DFT results

Task: estimate the r2SCAN meta-GGA result for hexagonal dilithium sulfide in P6$_3$/mmc, no. 194.
Answer: calculated VBM–CBM gap 3.57 eV

Task: estimate the HSE06 hybrid DFT result for tetragonal CaAu$_4$P$_2$ in P4$_2$/mnm, no. 136.
Answer: calculated VBM–CBM gap 0.00 eV

Q: What does HISS give for the (100) surface of tetragonal Ta$_8$Pd in I4/mmm, no. 139 (9.6 Å thin film)?
A: The calculated VBM–CBM gap is 0.00 eV.

Task: estimate the HSE06 hybrid DFT result for the (11$\bar{2}$0) surface of rhombohedral TiCu$_2$Al$_4$ in R3m, no. 160 (7.0 Å thin film).
Answer: calculated VBM–CBM gap 0.00 eV

Q: What does HSE06 hybrid DFT give for the (11$\bar{2}$0) surface of rhombohedral zinc monoselenide in R3m, no. 160 (8.0 Å thin film)?
A: The calculated VBM–CBM gap is 3.17 eV.
Measurements on bulk ZnSe (zincblende, F-43m) find a band gap of 2.7 eV (298 K).

Q: What does DD-RSH-CAM give for In2Al2GaP4As in Imm2?
A: The calculated VBM–CBM gap is 2.05 eV.

Task: estimate the r2SCAN meta-GGA result for the (10-10) surface of La2RuCo3 in P63/mmc (4.4 Å film).
Answer: calculated VBM–CBM gap 0.00 eV

Q: What does rMS-RPBEl give for cubic RhIn$_2$ in Fm$\bar{3}$m, no. 225?
A: The calculated VBM–CBM gap is 0.00 eV.

Task: estimate the HISS result for the (10$\bar{1}$0) surface of hexagonal Sc$_6$MnAs$_2$ in P$\bar{6}$2m, no. 189 (18.7 Å thin film).
Answer: calculated VBM–CBM gap 0.00 eV

Q: What does DFT (PBEsol) give for the (311) surface of L12 MnNi3 in Pm-3m (4.2 Å film)?
A: The calculated VBM–CBM gap is 0.00 eV.
In experiments on bulk MnNi3 (ordered fcc, Pm-3m), the band gap is 0 eV (metallic, no gap).

Task: estimate the optB88-vdW result for the (100) surface of Au3In4Sb2 in Immm (9.3 Å film).
Answer: calculated VBM–CBM gap 0.00 eV

Q: What does HSEsol give for the (100) surface of MgZn4S4Se in Imm2 (7.7 Å film)?
A: The calculated VBM–CBM gap is 3.32 eV.